First-principles data

r2SCAN gives monoclinic BaCO3 (P21/m, no. 11) a net magnetic moment μ of 0.00 Bohr magnetons per atom.
r2SCAN+rVV10 gives RhLi2Sb (F-43m, no. 216) a net magnetic moment μ of 0.00 Bohr magnetons per atom.
PBEsol gives NiMo3Ge4 (R3, no. 146) a net magnetic moment μ of 0.00 Bohr magnetons per atom.
r2SCAN predicts that La2TeO6 (P321, no. 150) has a net magnetic moment μ of 0.00 Bohr magnetons per atom.
r2SCAN predicts that Pb2Na4Si3O12 (R-3c, no. 167) has a net magnetic moment μ of 0.00 Bohr magnetons per atom.
HSE06 gives AlFeLa2O6 (R-3, no. 148) a net magnetic moment μ of 0.00 Bohr magnetons per atom.
r2SCAN predicts that ReW3C4 (Fmm2, no. 42) has a net magnetic moment μ of 0.00 Bohr magnetons per atom.
r2SCAN gives Sc3MgN (Pm-3m) a net magnetic moment μ of 0.00 Bohr magnetons per atom.
r2SCAN+rVV10 gives Sc11Te12Se6 (C2/m, no. 12) a net magnetic moment μ of 0.00 Bohr magnetons per atom.
r2SCAN predicts that BaPoO3 (Pnma, no. 62) has a net magnetic moment μ of 0.00 Bohr magnetons per atom.
PBEsol predicts that Hf5Y2La3N10 (C2/m, no. 12) has a net magnetic moment μ of 0.00 Bohr magnetons per atom.
r2SCAN+rVV10 predicts that NaPtGa2 (Cmcm) has a net magnetic moment μ of 0.00 Bohr magnetons per atom.
r2SCAN predicts that Au22Cu6K7 (C2/m, no. 12) has a net magnetic moment μ of 0.00 Bohr magnetons per atom.
r2SCAN gives In2Se3 (R3m, no. 160) a net magnetic moment μ of 0.00 Bohr magnetons per atom.
r2SCAN predicts that Au2TbLa3As4 (R-3m, no. 166) (remark: 4f moments left out) has a net magnetic moment μ of 0.00 Bohr magnetons per atom.
HSE06 predicts that V3P2O8 (Cmce, no. 64) (remark: the magnetic order is undecided) has a net magnetic moment μ of 0.00 Bohr magnetons per atom.